* Fe5NiAs6 (C2/m): DFT (r2SCAN) formation enthalpy -0.10 eV per atom
* PbMgC2O6 (R-3, No. 148): hybrid DFT (HSE06) Heyd–Scuseria–Ernzerhof (HSE06) bulk modulus B 87 GPa, shear modulus (HSE06) 37 GPa, E (HSE06) 98 GPa
* K2AgPtO4 (potassium silver platinum oxide) (Cmmm, No. 65): DFT (r2SCAN) formation enthalpy -0.97 eV per atom
* LiAlB4 (lithium aluminum boride) (P6/mmm, No. 191): DFT (r2SCAN) formation enthalpy -0.15 eV per atom
* Fe3VO6 (iron vanadium oxide) (R32, No. 155): r2SCAN+U mass per unit volume 5.14 g cm⁻³, energy relative to competing phases 12 meV per atom
* La-Au compound La3Au4 (R-3, No. 148): DFT (r2SCAN) magnetic moment 0.00 μ_B/atom
* powellite (calcium molybdate): DFT (PBE) formation enthalpy -2.55 eV per atom [measured: formation enthalpy -372.3 kcal/mol (298 K)]
* NaMoN2 (sodium molybdenum nitride) (P63/mmc, No. 194): DFT (r2SCAN) mean atomic volume 10.9 Å³ per atom